First-principles data

At the r2SCAN level, a single Sn atom inserted into an amorphous SiN:H network with 20 at.% H (mean over cells' lowest sites) (remark: not checked against measurements; the glass is a bond-switching model; the guest binds to a flaw of the glass in some cells; inside a band) shows a (2+/4+) charge transition level above the VBM of -0.42 eV.

According to r2SCAN+rVV10//rev-vdW-DF2, the ligand-loss step Al(N(CH3)2)F_ads → AlF_ads + N(CH3)2_ads on the Al/Ni-terminated NiAl(110) slab (remark: the same calculation in rev-vdW-DF2 missed its lab check) has a forward barrier Ea,fwd, referenced to the adsorbed reactant of 1.06 eV.

At the transition-state theory on RPBE//r2SCAN+rVV10 level, the reaction Si (adatom) + In (top layer) → Si (top layer) + In (adatom) (an adatom's exchange into the top layer) on clean (110)-oriented InP surface (1.47 nm² cell) (remark: not checked against measurements) shows a log10 of the rate constant in s⁻¹ at 400 °C of 10.6, a log10 of the rate constant in s⁻¹ at 550 °C of 11.0 and a log10 of the rate constant in s⁻¹ at 700 °C of 11.2.

At the CCSD(T)//ωB97X-D3(BJ) level, the gas-phase dissociation BH(AsH3) → BH + AsH3 (remark: not checked against measurements; a ground state's spin is unsure; a species has a lower, rearranged form; the neutral has a lower form) shows a BDE at 0 K of 0.18 eV.

At the r2SCAN+rVV10 level, a free-standing (110) film of 4 cation layers cut from non-polar orthorhombic (Pbcn) ZrO2 (indexed on a 5.0 × 5.6 × 5.2 Å cell, with 2 H2O taken up on each face per 39 Å² cell) (remark: not checked against measurements; the Pbcn crystal isn't quite a minimum; it may have no barrier to the lower form; sensitive to the arrangement of H; only metastable; the k-mesh can miss a band edge) shows a bulk-referenced electron affinity (average of the two surfaces) of 1.85 eV.

According to r2SCAN, vacancy-assisted diffusion of substitutional N on C sites in 3C-SiC in #216 (path: the lowest for long-range travel, charge +1) (remark: not checked against measurements) has a migration barrier of 4.04 eV.

At the r2SCAN+rVV10 level, COS adsorbed at the bare (-111) face of monoclinic HfO2 (coverage 0.76 per nm², intact) shows a slab deformation energy of 1.90 eV, an adsorbate contribution to the deformation energy of 2.40 eV, an adsorbate-surface interaction energy E_int at the adsorbed geometry of -5.74 eV, a dispersion component of the adsorption energy from the nonlocal correlation functional of -0.33 eV, an adsorption-induced change in zero-point energy of 0.07 eV and a highest harmonic wavenumber of the adsorbate of 1443 cm-1.

At the RPBE level, H at the asymmetric 52.2° grain boundary (3 -4 0)/(2 -11 10) (Σ75) in bcc Mo (lowest arrangement found, 5.37 solute atoms per nm²) (remark: not checked against measurements; a lower structure may exist) shows a segregation energy per solute, mean, from its most favourable site in bulk Mo (negative if bound) of -0.80 eV.

At the rev-vdW-DF2 level, solid Co(C8H5F3NO)3 (C8H5F3NO has SMILES [O-]C(=Cc1ccccn1)C(F)(F)F) (molecular crystal, space group P21/c, 4 formula units per primitive cell) shows a D_calc of 1.736 g/cm^3 and a lattice parameter (unique axis) of 13.660 Å.

According to HSE06-D3(BJ)//r2SCAN+rVV10, the reaction pyrrole → NC4H4* + H* (by N-H scission, opening one of the surface's Si-O bonds) on amorphous SiO2 with 4.1 OH per nm² (1.45 nm² cell) (remark: not checked against measurements; one patch of a glass that a learned potential made; the slab has a lower form) has a reaction energy with the products still adsorbed, referenced to the separated reactants of -0.01 eV.

At the PBE0-D3(BJ)//ωB97X-D3(BJ) level, dissociative electron ionisation of an isolated SbFBr molecule into SbBr⁺, atomic fluorine and 2 outgoing electrons (remark: not checked against measurements) shows a thermochemical reaction threshold ΔE(0 K) of 12.46 eV.

At the r2SCAN+rVV10 level, wurtzite Al0.67Sc0.33N with Mg on 4.17% of the cation sites and O on 4.17% of the anion sites (stress-free, one quasi-random Al30Sc16Mg2N46O2 cell) shows an average Bader charge per Al atom of 2.49 e, an average Bader charge per Sc atom of 1.89 e, an average Bader charge per Mg atom of 1.70 e, an average Bader charge per N atom of -2.29 e and an average Bader charge per O atom of -1.59 e.

According to RPBE on r2SCAN+rVV10 geometries, a shorted capacitor of polar (Pca21) HfO2 (001) between Si-ended CoSi2(001) electrodes (8 cation planes thick, fluorite-type CoSi2 strained to fit the film, abrupt single-domain model, polarization counted from cubic fluorite) (remark: the same calculation in r2SCAN+rVV10 missed its lab check; the electrode is strained by up to 5.6%; includes any change in the interface's bonding) has a ΔφBn on switching P from pointing toward the electrode to pointing away from it of 0.10 eV.

According to PBE0-D3(BJ)//ωB97X-D3(BJ), the gas-phase ion-pair formation e⁻ + SiH3(CH2SiMe3) → SiH3⁻ + CH2SiMe3⁺ (rearranged) + e⁻ (remark: not checked against measurements) has a thermochemical reaction threshold ΔE(0 K) of 8.70 eV.

According to HSE06 ΔSCF on r2SCAN geometries, an In atom (neighbours O at 2.07, 2.09, 2.12, 2.18 and 2.22 Å; nearest metal Zn at 3.30 Å; 2.28 Å from the defect) at an O vacancy (charge +2; the missing O was bonded to 3 In and 1 Zn; nearest metals Zn at 2.1 Å, In at 2.2 Å, In at 2.3 Å, In at 2.3 Å and Ga at 3.4 Å) in amorphous oxide with a metal composition of In:Ga:Zn = 10:1:1 (remark: not checked against measurements; a learned potential made the glass; without the cell's charged background, about 0.2 eV higher per unit of positive charge) has an In 3d XPS binding energy shift vs. the mean over In atoms in the defect-free film of 0.29 eV.

According to r2SCAN+rVV10, defective monoclinic HfO2 (P21/c) containing non-charge-compensated O vacancies, 3.12% of O sites (clamped to the polar phase's (001) plane at +2% biaxial strain, in its own lowest orientation, Hf32O62 cell) has a volume per cation site of 34.35 Å³ and a mean in-plane stress (tensile positive) of 0.1 GPa.